Within DFT (r2SCAN), V₂SiMoC₄ (space group P3m1, no. 156) (under biaxial strain of -1.5% in the (0001) plane, other dimensions fixed) is found to have a density of states within about 0.2 eV of the Fermi energy of 0.455 states/eV per atom, a strain energy of 7.660 meV/atom and a half-trace of the in-plane stress tensor (compression negative) of -7.417 GPa. Sc₂Zr₂CoNiZn₂ (space group I4mm, no. 107) (at 2 GPa) was studied in DFT (LDA) (remark: doubtful: the average over energy may be far from the value at the Fermi level itself, and can even change the other way), where its density of states within about 0.2 eV of the Fermi energy equals 0.842 states/eV per atom.